DFT results

Crystal	Space group	Case	Method	Computed direct gap E_g,dir [eV]
tetragonal SrClI	P4/nmm	fixed SrBrI cell	PBEsol	3.798